crystal	system	method	remark	Mo 3d5/2 binding energy (referenced to the Fermi level, calibrated to one measured line) [eV]	EB(Mo 3d5/2) − EB(substrate Mo 3d5/2) [eV]	initial-state component of the Mo 3d5/2 binding energy shift with respect to the substrate line [eV]	final-state component of the Mo 3d5/2 CLS (referenced to the substrate line) [eV]
uncovered (110) face of molybdenum	surface Mo atom (bonded to 10 Mo, and to Al of the adsorbate; 0.1 Å below the adsorbate-free surface's top heavy atom) beside intact adsorbed AlMe2(OiPr), surface coverage 0.89 nm⁻²	r2SCAN ΔSCF on r2SCAN+rVV10 geometries	its lab check passed, but had no case like this; at best metastable, as a reacted form is lower	227.43	-0.47	-0.42	-0.05